Computed values

FeCo₂Pt (P4mm), (110) surface, 3.7 Å thick film by PBEsol+SOC -> surface energy 2.57 J/m2
YGaGe (P3m1), (11-20) surface, 4.1 Å film by DFT (LDA) -> density of states within about 0.2 eV of the Fermi level 0.600 states/eV per atom
CrIrNi (P2₁/m), (010) surface, 4.2 Å thick film by DFT-r2SCAN -> mean distance to the nearest neighbour 2.396 Å, distance between the film's outermost nuclei 2.030 Å, shortest distance between two atoms 2.283 Å
MgZn₃S₂Se₂ (Pm) by WC -> hole mass (harmonic mean over directions) 0.441 m_e
CaPd₂InGa, (100) slab, ≈9-Å-thick layer, indices in the ordered crystal's lattice basis by DFT-HSE06 -> theoretical band gap 0.00 eV
Ta₃W₅C₃N₅ (Pm), neutral vacancy on the N sublattice (V(N)) (site 4 of 5), 32 atoms/cell by r2SCAN+SOC -> density of states within about 0.4 eV of the Fermi level 0.379 states/eV per atom
NiPd₂Fe (P4/mmm) by DFT-PBEsol (remark: doubtful: the cell and its end members may not have kept one structure) -> energy of mixing from Ni3Fe and Pd3Fe in the Pm-3m structure 28.62 meV/atom
Sn₃GeS₆SeTe (Cm) by DFT-r2SCAN (remark: doubtful: the gap is so narrow that the bands may be crossed or inverted) -> theoretical band gap 0.14 eV
VMn₅Ga₄ (P4/mmm) by DFT-r2SCAN (remark: doubtful) -> net moment 1.26 μB/atom
TiSiGe (Fdd2), (010) surface, 10.8 Å film by DFT-PBEsol -> density of states within about 0.2 eV of the Fermi level 0.681 states/eV per atom
Mg2HgS3 (Fdd2), (010) surface, 12.1 Å film by optB88-vdW -> theoretical band gap 2.02 eV
La₄SeS₃ (Pm3̄m) by PET-OMat-S (machine-learned potential) -> volume 26.2 Å³/atom
Ca₅Ir₃O₁₂ (P6̄2m), P-on-O substitution (P(O)) (5-fold site), substitution level 1/24 by DFT-HSE06 (remark: doubtful: the average over energy may be far from the value at the Fermi level itself, and can even change the other way) -> density of states within about 0.4 eV of the Fermi level 0.241 states/eV per atom
Sc₃HfZr₂Ru₃Ir₃ (Imm2) by DFT (LDA) (remark: doubtful: it includes the strain energy of another functional's geometry) -> energy of formation -0.85 eV/atom
CdCN₂ (I4̄2d), (110) surface, 13.8 Å thick film by WC -> electron affinity 3.48 eV
In3AlAs2Sb2 (Fmm2), neutral As vacancy, 32-atom cell, from the pure elements by DFT (LDA) (remark: doubtful: it includes the strain energy of another functional's geometry) -> defect formation energy 2.73 eV
MgIn₅Se₈ (I4̄m2), neutral vacancy on the Se sublattice (V(Se)) (next to 3 In and 1 Mg), 28 atoms/cell by OFR2 -> density of states within about 0.4 eV of the Fermi level 0.204 states/eV per atom
CdZnHg₂STe₃ (Amm2) by DFT-HSE06 -> theoretical band gap 0.72 eV
Cs₂Sr₂PAs (P4mm), neutral vacancy on the Sr sublattice (V(Sr)), 24 atoms/cell by DFT-r2SCAN -> mean outward shift of the defect site's first shell of neighbours 0.207 Å, largest shift of a host atom 0.437 Å
Pt₃S₂Se₂Te₂ (C2/m) by DFT-PBEsol -> lowest optical phonon at the zone centre (negative if imaginary) 46.95 cm⁻¹
AuSn₃Sb (P2₁/c), (010) surface, 8.9 Å thick film by HSEsol -> theoretical band gap 0.00 eV
W₄Mo₃ (R3m), (112̄0) surface, 11.1 Å thick film by DFT-r2SCAN -> density of states within about 0.2 eV of the Fermi level 0.668 states/eV per atom
NbMo3S4Se4 (Cm), sheet, 2 layers by HSE06+D3(BJ) -> theoretical band gap 0.00 eV
Sc₂Mn₂CSi₂ (I4/mmm), neutral C-on-Si antisite defect (C(Si)), 35 atoms/cell by DFT-r2SCAN -> density of states within about 0.4 eV of the Fermi level 0.621 states/eV per atom, spin polarisation near the Fermi level 3.52 %, net spin moment of the cell 16.53 μB, largest spin moment on one atom 2.575 μB